With DD-RSH-CAM, we obtain for Se_O in α-beryllium oxide a shortest Se–Be bond length, q = +1 of 2.03 angstrom, a Se off-site displacement, q = +1 of 0.02 angstrom, a shortest Se–Be bond length, q = 0 of 1.99 angstrom, a Se off-site displacement, q = 0 of 0.03 angstrom, a shortest Se–Be bond length, q = -2 of 2.02 angstrom and a Se off-site displacement, q = -2 of 0.21 angstrom.